Computed values

(0001)-oriented rhombohedral Mo4Ti surface [R-3m], t_film = 18.1 Å | optB86b-vdW | vacuum work function 4.18 eV
monoclinic AsGa4N3 [Pm], P(As) center, substitution level 1/4 | DFT (LDA) (remark: doubtful: it includes the strain energy of another functional's geometry) | substitution energy E_sub -0.70 eV
ScGaN2 [Cm], Sn substituting for Ga (site 2 of 2), 1 in 8 | DFT-r2SCAN | a-axis length 11.91 Å | b 3.390 Å | cell parameter along the c axis 5.907 Å | average of the 4 shortest interatomic distances from the doping site 2.155 Å | lattice volume change on a per-atom basis 4.672 %
(001)-oriented monoclinic CoP2Ru surface [P2_1/m], t_film = 5.8 Å | DFT-r2SCAN | nearest-neighbor distance averaged over all atoms 2.238 Å | geometric slab thickness excluding atomic radii 4.767 Å | shortest interatomic distance 2.165 Å
(10-10)-oriented hexagonal Al6MnSi2 surface [P-62m], t_film = 17.7 Å | DFT-PBEsol | nearest-neighbor distance averaged over all atoms 2.495 Å | geometric slab thickness excluding atomic radii 15.87 Å | shortest interatomic distance 2.416 Å
(110)-oriented monoclinic Co3Ni4Pt2 surface [C2/m], t_film = 9.7 Å | HISS | vacuum work function 4.33 eV
cubic MgNZr3 [Pm-3m], Hf(Zr) center, substitution level 1/24 | DFT-HSE06 | substitution energy E_sub 0.19 eV
trigonal Cs2O3Se [P-3m1] | DFT-PBEsol (remark: doubtful) | m_e* 2.15 m_e
RaSr2S3 [P-3m1], neutral Ra vacancy, 24-atom cell, from the pure elements | DFT (LDA) | formation energy E_f 6.92 eV
(010)-oriented orthorhombic In5LaRh6 surface [Cmmm], t_film = 20.4 Å | DFT-r2SCAN | nearest-neighbor distance averaged over all atoms 2.762 Å | geometric slab thickness excluding atomic radii 18.69 Å | shortest interatomic distance 2.715 Å
CsCl-type RuSi, Mn(Si) center, substitution level 1/16 | DFT-r2SCAN | density of states within about 0.4 eV of the Fermi energy 0.177 states/eV per atom | spin polarisation in the vicinity of the Fermi level 20.12 % | net spin magnetization integrated over the cell 4.363 μB | maximum spin magnetic moment on a single atom 3.842 μB
B2 RuTi [Pm-3m], Mo(Ru) center, substitution level 1/16 | DFT-PBEsol | density of states within about 0.4 eV of the Fermi energy 0.329 states/eV per atom
Mo2SnS6 [P3m1], Fe substituting for Mo (site 1 of 2), 1 in 8 | r2SCAN+rVV10 | a-axis length 3.322 Å | cell parameter along the c axis 18.35 Å | average of the 6 shortest interatomic distances from the doping site 2.397 Å | lattice volume change on a per-atom basis -0.108 %
Hf2FePdSb2 [I-42d] | r2SCAN+rVV10 | calculated bandgap energy 0.96 eV
GeSiCSn [Pmm2] | DFT-HSE06 | density of states within about 0.2 eV of the Fermi energy 0.099 states/eV per atom
(010)-oriented monoclinic Au2La3Si4 surface [C2/m], t_film = 4.2 Å | BEEF-vdW | vacuum work function 3.74 eV
Mn2Ga2Si [P-3m1], (10-10) surface, 10.4 Å film | HSEsol (remark: doubtful: it includes the strain energy of another functional's geometry) | surface energy σ 1.16 J/m2
Ni3Cu2Al3 [P-1] | DFT (LDA) | density of states within about 0.4 eV of the Fermi energy 0.437 states/eV per atom
cubic AlNbO6Sr2 [Fm-3m], Ni(Nb) center, substitution level 1/4 | r2SCAN+rVV10 (remark: doubtful) | net spin magnetization integrated over the cell 0.000 μB | maximum spin magnetic moment on a single atom 0.000 μB
Cu3Sn [I4/mmm], neutral Sn vacancy, 32-atom cell, Sn-rich | DFT-r2SCAN (remark: doubtful) | formation energy E_f 0.90 eV
tetragonal Co5FeZn2 [I4/mmm] | PET-OMat-S (machine-learned potential) | lowest zone-center optical phonon frequency (negative if imaginary) 139.1 cm⁻¹
tetragonal GaO4Ta [I4_1md], neutral Vac(O) center (next to 2 Ga and 1 Ta), 48-atom cell, μ_i = μ_i(pure element) | DFT-PBEsol | formation energy E_f 4.99 eV
Pd2Te3 [P-3m1], (10-10) surface, 14.2 Å film | DFT-HSE06 | calculated bandgap energy 0.00 eV
orthorhombic O8V2Zn3 [Cmce], Ca(V) center, substitution level 1/4 | BEEF-vdW (remark: doubtful: the run may have ended in a false, metastable or unconverged electronic or spin state) | net spin magnetization integrated over the cell 1.05 μB | maximum spin magnetic moment on a single atom 0.288 μB